monoclinic Ba8SbP4 (C2/m) by r2SCAN+rVV10 -> distance between the nearest barium and phosphorus atoms 3.07 angstrom, distance between the nearest barium and antimony atoms 3.50 angstrom
monoclinic Li2CeBiSe4 (P2/m) by r2SCAN meta-GGA -> distance between the nearest lithium and selenium atoms 2.86 angstrom, distance between the nearest bismuth and selenium atoms 2.94 angstrom, distance between the nearest cerium and selenium atoms 2.97 angstrom